| crystal | space group | theory | result |
|---|---|---|---|
| cubic perovskite CsNbO₃ | - | r2SCAN, of the electrons alone | refractive index (RI) 2.589; birefringence δ 0.000 |
| Mg(N₃)₂ | #58 | r2SCAN, of the electrons alone, at long wavelengths | refractive index (RI) 1.618; birefringence δ 0.372 |
| Ca3Tb2Si3O12 | Ia-3d | PBEsol, of the electrons alone, at long wavelengths | refractive index (RI) 1.865; birefringence δ 0.000 |
| K₂PtAs₂ | #63 | r2SCAN, of the electrons alone | refractive index (RI) 2.854 |
| Sr2HfTiO6 | P21/c | r2SCAN, of the electrons alone, at long wavelengths | refractive index (RI) 2.180; birefringence δ 0.009 |
| CaSnSe₂ | #166 | r2SCAN, of the electrons alone, at long wavelengths | refractive index (RI) 2.949; birefringence δ 0.155 |
| TlNdS₂ | #227 | r2SCAN, of the electrons alone, at long wavelengths | refractive index (RI) 2.592; birefringence δ 0.000 |
| Hg2SnSe4 | I-42m | r2SCAN, of the electrons alone, at long wavelengths | refractive index (RI) 2.922; birefringence δ 0.025 |
| Ba₇(CN₂)₃F₈ | #12 | r2SCAN, of the electrons alone, at long wavelengths | refractive index (RI) 1.710; birefringence δ 0.180 |
| LuGeF₇ | #176 | r2SCAN, of the electrons alone, at long wavelengths | refractive index (RI) 1.479; birefringence δ 0.011 |
| Zn3In2O6 | R3m | r2SCAN, of the electrons alone, at long wavelengths | refractive index (RI) 2.113; birefringence δ 0.019 |
| LiBe3AlS5 | Pna21 | r2SCAN, of the electrons alone | refractive index (RI) 2.151; birefringence δ 0.020 |